{"formula": "SrS2O", "sg": "Aea2", "xc": "MS1", "remark": "doubtful", "hole conductivity effective mass (directional harmonic mean) [m0]": 1.169}
{"formula": "hexagonal Al3AsSb2", "sg": "P6_3mc, no. 186", "xc": "MGGAC", "hole conductivity effective mass (directional harmonic mean) [m0]": 0.326}
{"formula": "monoclinic CuAlSSe", "sg": "Cc, no. 9", "xc": "MS2", "hole conductivity effective mass (directional harmonic mean) [m0]": 0.674}
{"formula": "monoclinic AcLaS4", "sg": "Cm, no. 8", "xc": "v2-sregTM", "hole conductivity effective mass (directional harmonic mean) [m0]": 0.728}